- Ti3InH [Pm-3m]: DFT (r2SCAN) (remark: the magnetic order is undecided) max. atomic moment 0.22 μB, saturation magnetisation μ_0M_s 0.01 T, absolute value of the spin polarization at EF 3 %, min(E_non-FM) − EFM 1 meV per magnetic atom
- LuScS3 [R3c, #161]: DD-r2SCANH with spin-orbit coupling calculated band gap 3.20 eV